At the HSE06 level, B on Sn's site in Zn2SnO4 (P4122) (remark: a charge may not be stable; the host's gap may be too narrow; not checked against measurements) shows an E(+/0) - E_VBM of 1.20 eV, an E_CBM - E(+/0) of 2.11 eV, an E(0/-) - E_VBM of 1.24 eV and an E_CBM - E(0/-) of 2.07 eV.
At the HSE06 level, a P vacancy near the interface of Al2O3 on In-terminated InP(001) (1.9 Å into the InP from interface 2, the lower cation-terminated (001) face of InP against Al2O3, at a site bonded to 4 In) (remark: one site in one model; a metastable level; the defect moves or rebonds away from this site; includes a wider rearrangement of the stack; this method missed its lab check) shows an ε(+2/+1) − E_VBM, a-Al₂O₃ of 2.26 eV and a (+2/+1) charge transition level below the CBM of amorphous Al₂O₃ of 3.18 eV.
At the HSE06 on r2SCAN geometries level, an O atom (bonded to 3 In; 3.98 Å from the defect) at interstitial H (charge -1; as H on metal; nearest metals In at 1.8 Å, In at 3.1 Å, In at 3.4 Å, In at 3.5 Å and In at 3.5 Å) in In-Ga-Zn oxide (amorphous, 4:1:1 metal atomic ratio) (remark: such values missed their lab check; a learned potential made the glass; usually not the lowest form at this charge) shows an electric quadrupole coupling constant C_Q of the O-17 nucleus of 5.43 MHz.
According to PBE0-D3(BJ)//ωB97X-D3(BJ), the homogeneous gas reaction Sn(CH₃)₄ + O → Sn(CH₂)(CH₃)₃ + OH (abstraction by O) has a ΔH_rxn at 298 K of -6.4 kJ/mol.
At the transition-state theory on PBEsol with r2SCAN+rVV10's prefactor level, a single Bi adatom on bare InP(110) (remark: the same calculation in r2SCAN+rVV10 missed its lab check on barriers) shows a rate constant k_hop(25 °C) per path, easiest direction of 2.3e+08 s⁻¹, a rate constant k_hop(100 °C) per path, easiest direction of 1.3e+09 s⁻¹, a rate constant k_hop(250 °C) per path, easiest direction of 1e+10 s⁻¹ and a rate constant k_hop(400 °C) per path, easiest direction of 3.1e+10 s⁻¹.
At the r2SCAN-D4//ωB97X-D3(BJ) level, the gas-phase ligand exchange GeH2Cl2 + SiH4 → GeH3Cl + SiH3Cl (remark: not checked against measurements) shows a ΔH_rxn at 298 K of -16.2 kJ/mol.
According to rev-vdW-DF2, the reaction Rh(CH2CHCHCH2)(Cp)* → Rh(CH2CHCHCH)(Cp)* + H* on Rh(111) precovered with 1.9 (Cp) per nm² (1.57 nm² of surface per periodic cell) (remark: this method missed its lab check on clean surfaces' barriers) has an apparent activation energy relative to the gas-phase reactant of -1.04 eV.
According to r2SCAN ΔSCF on r2SCAN+rVV10 geometries, a C atom (bonded to H and 2 C, and to Ir of the surface; one of 4 alike) of intact adsorbed CoCp2 on clean (111) surface of iridium (adsorbate coverage of 0.98 per nm²) (remark: its lab check passed, but had no case like this; partly dissociated, with a bond stretched by over 18%; may be in another magnetic state) has an E_B(C 1s) (E_F = 0, calibrated to one experimental line) of 283.62 eV.
According to r2SCAN with semicore states, an O atom (bonded to 3 Ga at 1.87 to 1.93 Å) in amorphous In-Ga-O with In:Ga = 1:1 (pristine, quenched model 5) (remark: such values missed their lab check; a learned potential made the glass) has an electric quadrupole coupling constant C_Q of the O-17 nucleus of 6.35 MHz.
At the BEEF-vdW on rev-vdW-DF2 geometries level, an ordered monolayer of the phosphonic acid C7H9O3P (R-PO(OH)2 → RPO3H* + H*, R = benzyl, H* on a surface anion) on Al₂O₃(0001) (α phase, clean surface) (remark: not checked against measurements; a small difference, which magnifies errors; at one density or more, protons moved, so the layer isn't quite the equation's product; at one density or more, the molecules pull a cation off the surface, and may etch it; at one density or more, includes a rearrangement of the surface) shows a differential reaction energy per molecule from 3.41 to 5.11 molecules/nm² (negative = favorable) of -0.5 eV.
At the HSE06 ΔSCF on r2SCAN+rVV10 geometries level, a surface O atom (bonded to H and 2 Hf; donating an H bond to F; 0.2 Å below the adsorbate-free surface's top heavy atom) beside reacted F2 (split into 2 × F (on Hf)) on OH-terminated m-HfO₂(001) (7.6 bridging OH nm⁻²) (adsorbate coverage of 0.95 per nm²) (remark: its lab check passed, but had no case like this; other products may be lower) shows an O 1s binding energy (referenced to the vacuum level of the adsorbate-free surface, calibrated to one measured line) of 536.74 eV and an O 1s binding energy shift relative to the substrate peak of 1.43 eV.
According to r²SCAN, Sb on Ga's site in β-Ga2O3 (C2/m) (on the Ga site with 6 O neighbours at a mean 2.00 Å, net spin 0 μB at charge +2 and 1 μB at charge +1) (remark: one charge is never the lowest (negative U); such energies were too low in their lab check) has a vertical optical ionization energy, electron to the conduction band, initial charge state +1 of 1.38 eV.